Computed values

According to optB88-vdW//rev-vdW-DF2, the surface reaction CH3CH2I_ads → CH3CHI_ads + H_ads on Ru(0001) with 5.9 × 10¹⁴ cm⁻² of preadsorbed Cl (surface cell area 1.02 nm²) (remark: the same calculation in rev-vdW-DF2 missed its lab check on clean surfaces' barriers; the barrier may be too high, as the path starts above the reactants' lowest state) has an activation energy from the adsorbed reactant of 1.06 eV and a reverse activation barrier from the separately adsorbed products of 0.65 eV.
According to HSE06 hybrid DFT, interstitial H near the interface of GeO2 on Ge(001) (5.0 Å into the amorphous GeO2 from interface 1, bonded to 1 O at charge +1, bonded to 1 O at charge -1) (remark: one site in one model; the H stays a proton, with its electrons on the stack's own atoms) has a total spin magnetic moment (q = -1) of 0.00 μB, a d_min of the H atom (bond to O, q = -1) of 0.975 Å and an IAO charge of the H atom, charge state -1 of 0.36 e.
At the HSE06 on r²SCAN geometries level, an O atom (bonded to 2 In, 1 Ga and 1 Zn at 1.94 to 2.20 Å) in In-Ga-Zn oxide (amorphous, 3:2:1 metal atomic ratio) (defect-free quenched configuration #3) (remark: such values missed their lab check; a learned potential made the glass) shows a C_Q(¹⁷O) of -2.72 MHz.
At the r²SCAN+rVV10 level, a free-standing (011) film of 8 cation layers cut from non-polar orthorhombic (Pbcn) HfO2 (indexed on a 4.9 × 5.7 × 5.2 Å cell, with 3 H2O taken up on each face per 38 Å² cell) (remark: not checked against measurements; sensitive to the arrangement of H; the k-mesh can miss a band edge) shows an EA (bulk band edge, mean of both faces) of 1.33 eV.